Computed values

PBEsol predicts that Nb2Mo (P-3m1) has a room-temperature resistivity of 7.6 μΩ cm.